Compound; Symmetry; Case; Functional; Remark; Result
surface reaction between MoF₅* and AlH₃* giving AlH₃F* and MoF₄* on molybdenum (110); -; -; rev-vdW-DF2; "a reactant or product has no intact minimum; further bonds break past the saddle"; "Mo-F distance in the transition state (breaking bond) 2.43 Å; F-Al distance in the transition state (forming bond) 2.72 Å; magnitude of the transition state's imaginary frequency (rigid slab) 77 cm-1; net Bader charge on the adsorbate in the transition state -2.01 e; zero-point correction to the forward barrier -0.02 eV"
the reaction TaF5* + H* → TaF4* + HF* on Al-terminated Al3Ta(110); -; -; optB88-vdW//rev-vdW-DF2; "the same calculation in rev-vdW-DF2 missed its lab check; the saddle has no imaginary mode on a rigid slab"; activation barrier from the separately adsorbed reactants 1.71 eV
hydroxylated (101) face of α-cristobalite (SiO₂) bearing 4.9 Q³ silanols per nm²; -; "etch step (*O)Si(OH)3 + H2O(g) → *OH + Si(OH)4(g) (H2O breaking the last Si-O back bond; once the site has reacted with 2 H2O), in-plane cell area of 1.63 nm²"; HSE06-D3(BJ)//r²SCAN+rVV10; "r2SCAN+rVV10 missed its lab check on barriers; a higher saddle may lie on the way"; "activation barrier (from the adsorbed state) 1.77 eV; transition-state energy (relative to the separated reactants) 0.99 eV; reverse barrier (from the adsorbed products) 1.30 eV"
a free-standing (111) film of 2 cation layers cut from monoclinic (P21/c) Hf0.5Zr0.5O2; -; Hf and Zr in alternate planes, bare; r²SCAN+rVV10; not checked against measurements; mean cation Bader charge in cation layer 1 (counted from the surface, mean of both faces) 2.62 e
Hf(OEt)4 adsorbed on bare Co(0001); -; coverage 0.68 per nm², intact; rev-vdW-DF2; -; shortest bond from adsorbate Hf to surface Co 2.68 Å
bare W(110); -; "MoCl5 adsorbed on a full inhibitor layer of HCOOH (bound by HCOOH → CHO2* + ½ H2; 7.4 per nm²), 1.48 nm² cell"; r²SCAN+rVV10; not checked against measurements; molecular adsorption energy (negative if bound) -1.99 eV
Ru(0001) (clean surface); -; Si atom (bonded to 3 Ru of the surface) of the adsorbed product of the step SiH2Cl* → SiH2* + Cl* (earlier: SiH2Cl2 dissociates at its bond to Cl), adsorbed at an areal density of 0.99/nm²; PBEsol ΔSCF on r²SCAN+rVV10 geometries; "not checked against measurements; two H had left the Si atom beforehand, which the equation doesn't show; the product may have lower forms"; core-level Si 2p3/2 binding-energy shift (relative to Si bonded to 2 H and 2 Cl in gaseous SiH2Cl2, after adding the adsorbate-free surface's work function) -4.91 eV
crystalline germanium (Fd-3m) with 6.8×10²⁰ cm⁻³ of phosphorus impurities occupying 1.56% of the lattice sites; -; regularly spaced neutral dopants, constrained to the pristine r2SCAN cell, no SO coupling, CBM assigned to the L point; TASK on r²SCAN geometries; not checked against measurements; "shift on doping of the lowest level into which the conduction band edge splits -0.347 eV; spectral weight of the lowest level into which the conduction band edge splits 12 %; shift on doping of the second-lowest level into which the conduction band edge splits -0.071 eV; spectral weight of the second-lowest level into which the conduction band edge splits 84 %"
β-Si3N4(0001) with 6.0 NH2 and 6.0 NH per nm²; -; reaction N-H* + HfCl4 → N-HfCl3* + HCl (first ligand exchange), 1.50 nm² cell; ωB97M-V//r²SCAN+rVV10; "r2SCAN+rVV10 missed its lab check on barriers; a lower path may exist"; "transition-state energy (relative to the separated reactants) -0.64 eV; reverse barrier (from an intermediate) 0.74 eV"
a C dangling bond (backed by three Si) near the interface of SiO2 on the polar faces of 4H-SiC (model 2); -; 0.9 Å into the 4H-SiC from interface 2, the C face, (000-1), of 4H-SiC against SiO2; DFT-HSE06; "one site in one model; shallow levels aren't counted"; "stable charge with the Fermi level at the VBM of 4H-SiC 0.00 e; stable charge with the Fermi level at the CBM of 4H-SiC -1 e"
La₄C₂Cl₅; Immm; relaxed using the r2SCAN functional, a the shortest axis and c the longest; r²SCAN + Boltzmann transport with a constant relaxation time; "this method missed its lab check on Hall coefficients for a constant mean free path; without dispersion, so weakly bound layers or chains may lie too far apart; a component's sign depends on the scattering that is assumed; may not be converged; so anisotropic that a polycrystal's value can lie far from the mean; numerically unsure, as it hardly conducts in one direction"; "ordinary weak-field Hall coefficient at 295 K (negative if electron-like) (field along a) -35.3 ×10⁻¹⁰ m³/C; ordinary weak-field Hall coefficient at 295 K (negative if electron-like) (field along b) -21.5 ×10⁻¹⁰ m³/C; ordinary weak-field Hall coefficient at 295 K (negative if electron-like) (field along c) -20.3 ×10⁻¹⁰ m³/C; ordinary weak-field Hall coefficient at 295 K (negative if electron-like) (averaged over directions) -25.7 ×10⁻¹⁰ m³/C"
amorphous indium gallium zinc oxide with an atomic ratio of In:Ga:Zn = 2:1:1; -; "Zn atom (bonded to 5 O; 2.34 Å from the defect) at interstitial H (charge +1; as a hydroxyl; nearest metals Zn at 2.3 Å, Zn at 2.3 Å, In at 2.6 Å, Ga at 2.8 Å and In at 3.0 Å)"; DFT-r2SCAN; "such values missed their lab check; a learned potential made the glass"; "quadrupole coupling C_Q of ⁶⁷Zn 8.9 MHz; field-gradient asymmetry η 0.56"
silicon-I; -; substitutional Sn paired with a F interstitial, charge -1, atom: F with 1 Si at 1.82 Å, part of the defect; PBEsol ΔSCF on r²SCAN geometries; "such values missed their lab check, which had only other elements; one k-point can split like atoms by about 0.3 eV"; core-level F 1s binding-energy shift (relative to interstitial F at charge +1) -3.97 eV
potassium–indium neutral-atom pair in isolation; -; lowest-energy state found, classical scattering from the repulsive branch, as a function of c.m. collision energy; scalar-relativistic r²SCAN; not checked against measurements; "momentum-transfer cross section (at 100 eV) 4.51 Å²; momentum-transfer cross section (at 300 eV) 2.64 Å²; momentum-transfer cross section (at 1000 eV) 1.38 Å²; momentum-transfer cross section (at 3000 eV) 0.684 Å²"
zinc-blende gallium arsenide; -; substitutional Si impurity at the As site paired with a Ga-site vacancy, charge -2, atom: Ga with 1 Si at 2.40 Å and 3 As at 2.45 to 2.50 Å, 2.4 Å from the defect; HSE06 ΔSCF on r²SCAN geometries; "such values missed their lab check, which had only other elements; one k-point can split like atoms by about 0.3 eV"; core-level Ga 2p binding-energy shift (relative to the perfect crystal) -0.61 eV
Ir(111)-(2×2)-O (θ = 1/4, fcc sites); -; "F atom (bonded to Ir of the surface; F-surface Ir 2.00 Å; one of 2 alike) of reacted NF3 (split into NO (with O from the slab, with no bond to the surface) and 3 × F (on Ir)), adsorbed at an areal density of 0.98/nm²"; r²SCAN on r²SCAN+rVV10 geometries; other products may be lower; "Bader charge of F (ground state) -0.57 e; Bader charge of F (with the core hole, counting its charge) 0.00 e; adsorbate's gain of Bader electrons with the core hole (which overstates the charge transfer) 0.58; range of the initial-state F 1s shifts over the like atoms (highest less lowest) 0.14 eV"
low-density amorphous InGaZnO₄ (5.24 g/cm³); -; "O atom (bonded to 1 In and 2 Ga; 3.04 Å from the defect) at interstitial H (charge -1; as a hydroxyl; nearest metals Ga at 2.3 Å, Zn at 2.6 Å, Ga at 2.7 Å, Ga at 3.0 Å and In at 3.6 Å)"; DFT-r2SCAN; "not checked against measurements; a learned potential made the glass; metals trap two of the electrons, and in HSE06 such forms are almost never as stable as charge +1; without the cell's charged background, about 0.2 eV higher per unit of positive charge; with the core hole its sign may differ"; "initial-state O 1s binding-energy shift (relative to its element's mean in the defect-free film) 0.10 eV; initial-state O 1s binding-energy shift (relative to the same atom without the defect) 0.06 eV"
zirconium–mercury neutral-atom pair in isolation; -; lowest-lying state found, measured from the free-atom dissociation limit; scalar-relativistic ωB97M-V; not checked against measurements; "interaction energy (2.4 Å apart) 0.894 eV; interaction energy (2.6 Å apart) 0.286 eV; interaction energy (2.8 Å apart) 0.003 eV"
amorphous indium gallium zinc oxide with an atomic ratio of In:Ga:Zn = 2:1:2; -; 28 In atoms, sample 3, generated by quenching, no defect introduced; r²SCAN with semicore states; "such values missed their lab check, which had only other elements; a learned potential made the glass"; "mean size of the quadrupole coupling C_Q of ¹¹⁵In (over all) 211 MHz; mean size of the quadrupole coupling C_Q of ¹¹⁵In (over the 13 bonded to 5 O) 229 MHz; mean size of the quadrupole coupling C_Q of ¹¹⁵In (over the 15 bonded to 6 O) 196 MHz"
the aqueous equilibrium [MoCl5(H2O)]⁻ + Cl⁻ ⇌ [MoCl6]²⁻ + H2O; -; -; ωB97M-V/SMD//B3LYP-D4 with 12 explicit outer waters; "this method missed its lab check; the method's mean absolute error on like measurements is 1.8 log units; a species may have a lower form"; "log10 of the binding constant at 25 °C -5.4; standard Gibbs energy of reaction at 25 °C 31.0 kJ/mol"
aluminum–rhodium neutral-atom pair in isolation; -; lowest-energy electronic state found; scalar-relativistic r²SCAN; -; "highest occupied orbital energy (0.2 Å apart) -5.43 eV; highest occupied orbital energy (0.25 Å apart) -5.24 eV; highest occupied orbital energy (0.3 Å apart) -5.08 eV; highest occupied orbital energy (0.35 Å apart) -4.92 eV; highest occupied orbital energy (0.4 Å apart) -4.35 eV; highest occupied orbital energy (0.45 Å apart) -4.21 eV"
hydroxylated monoclinic ZrO₂(1̄11) (4.5 bridging OH per nm²) with adsorbed AlCl₃; -; molecularly adsorbed at 0.75 per nm²; r²SCAN+rVV10; "not checked against measurements; counts from the monomer, though the vapour can be largely dimers; a bond of the surface opens"; adsorption energy (negative if bound) -3.71 eV
polar Pca2_1 Hf₀.₅Zr₀.₅O₂(001) slab between the (110) faces of two molybdenum electrodes shorted together; -; 8 cation planes thick, ordered alloy, bcc Mo strained to fit the film, abrupt single-domain model, polarization counted from cubic fluorite, at the interface that the polarization points toward; r²SCAN+rVV10; "not checked against measurements; the film reconstructed here"; "areal density of contacts from the film's O to the electrode's Mo 11.4 per nm²; shortest length of contacts from the film's O to the electrode's Mo 2.11 Å; mean length of contacts from the film's O to the electrode's Mo 2.17 Å; areal density of contacts from the film's Hf to the electrode's Mo 13.9 per nm²; shortest length of contacts from the film's Hf to the electrode's Mo 2.79 Å; mean length of contacts from the film's Hf to the electrode's Mo 3.28 Å"
gas-phase negative ion formation via e⁻ + HfOF → HfF⁻ + O; -; -; B2GP-PLYP-D3(BJ)//ωB97X-D3(BJ); not checked against measurements; thermochemical threshold energy at 0 K 7.35 eV
aluminum vacancy on the (201̄)-oriented surface of C2/m-structured CuAl terminated by both Al and Cu atoms; -; ideal cut, cell with β = 125°; r²SCAN + transition-state theory with r²SCAN vibrations; "this method missed its lab check on pure metals' adatoms; a lower form of the defect may exist; another, rearranged cut of this plane is lower; this ideal face wouldn't be stable in equilibrium"; "log10 of the defect's own diffusion coefficient in cm²/s at 300 °C (across [0-10]) -9.0; log10 of the surface mass-transport diffusivity δD in cm³/s at 100 °C (across [0-10], stoichiometric crystal) -34.9; log10 of the surface mass-transport diffusivity δD in cm³/s at 300 °C (across [0-10], stoichiometric crystal) -25.6; log10 of the surface mass-transport diffusivity δD in cm³/s at 400 °C (across [0-10], stoichiometric crystal) -23.1"
initially bare bixbyite In2O3(111), after adsorbing 10.1 HCl per nm²; -; removal of one surface atom as H2O(g), 1.78 nm² cell; RPBE//r²SCAN+rVV10; "not checked against measurements; a rebuilt layer, which a real surface needn't reach; an upper bound"; removal energy (at the easiest site found, with any ligands taken from the surface) -0.11 eV
N occupying the oxygen site in amorphous 1:3:2 In-Ga-Zn oxide; -; nearest neighbors of the original O atom: Ga (1.79 Å), Zn (1.94 Å), Zn (2.10 Å), In (2.41 Å), EF = EC, vs. ½N₂ and ½O₂; HSE06 (relaxed in HSE06); "a learned potential made the glass; not checked against measurements, and a related check on crystals missed; one site in one model"; "formation energy (charge 0) 4.89 eV; formation energy (charge -1) 3.84 eV"
gas-phase ion-pair formation e⁻ + GeCl2(OtBu) → GeCl(OtBu)⁺ + Cl⁻ + e⁻; -; -; B2GP-PLYP-D3(BJ)//ωB97X-D3(BJ); not checked against measurements; thermochemical threshold energy at 0 K 7.53 eV
the gas-phase dissociation CH2ClCH2Cl → CH2ClCHCl + H; -; parent molecule: 1,2-dichloroethane; r²SCAN-D4//ωB97X-D3(BJ); not checked against measurements; bond dissociation energy at 0 K 3.85 eV
adsorbed NH₂ on Rh(111) with preadsorbed NH at 6.0 per nm²; -; A = 1.01 nm²; optB88-vdW//rev-vdW-DF2; the same calculation in rev-vdW-DF2 missed its lab check on clean surfaces; "formation energy (against NH3(g) and H2(g)) -0.03 eV; change in adsorption energy from the clean surface (positive if weaker) 0.46 eV"
c-boron nitride; -; Cu interstitial, chemical potentials referenced to the elemental phases; DFT-HSE06; "a lower state may be missing; not checked against measurements"; "formation energy with Fermi level in mid gap 13.44 eV; most stable charge with Fermi level in mid gap 1 e; formation energy with Fermi level at valence band top (charge +2) 10.22 eV; formation energy with Fermi level at valence band top (charge +1) 10.55 eV"
first-order saddle point on the gas-phase potential energy surface for MoOCl₄ + Si(OH)(OSiH₃)₃ → MoO(OH)Cl₃ + SiCl(OSiH₃)₃; -; "singlet path; second reactant: a molecular model of a lone silanol; surface modeled: silica"; ωB97X-D3(BJ); -; "Si-Cl distance (forming bond) 2.30 Å; Si-Cl Mayer bond order (forming bond) 0.65"